DFT results

Calculations on the (011̄2) surface of rhombohedral AlCrF₆ (R3̄) with r²SCAN yield an adsorption energy of CO by the try's functional of -0.72 eV and a length of the adsorbed CO's bond of 1.118 Å.

With r²SCAN, we obtain for the (110) surface of TmLuCl6 (C2/c) an adsorption energy of CO by the try's functional of -0.55 eV.

With r2SCAN+rVV10, we obtain for the (100) surface of monoclinic rhenium trichloride (ReCl₃) (P2₁/m) (slab: large) an adsorption energy of CO by the try's functional of -0.40 eV.

With r²SCAN, we obtain for the (121) surface of orthorhombic F₇RhSn (Imma) (slab: large) an adsorption energy of CO by the try's functional of -2.55 eV.

Calculations on the (010) surface of orthorhombic Cl₆LuY (Fdd2) with r²SCAN yield an adsorption energy of CO by the try's functional of -0.55 eV.